crystal; symmetry; case; functional; ¹⁷O isotropic hyperfine coupling constant [MHz]; uniaxial hyperfine constant b of the oxygen-17 nucleus (A∥ = a + 2b) [MHz]; e²qQ/h for ¹⁷O [MHz]; EFG asymmetry (Vxx − Vyy)/Vzz; Voronoi spin population of the atom [electrons]; integrated s spin density inside the atomic PAW sphere [electrons]
monoclinic hafnium oxide; P21/c, no. 14; pair made of a substitutional C impurity at the O site and a substitutional Mg impurity at the Hf site (CO–MgHf), charge +1, spin 1/2, on the O site with 3 Hf at a mean 2.08 Å, about C1 symmetry, nucleus: O with 3 Hf at 2.08 to 2.23 Å and 1 Mg at 2.10 Å, 3.12 Å from the atom with the most spin; DFT-HSE06; -13.7; -3.29; 1.47; 0.06; 0.024; 0.002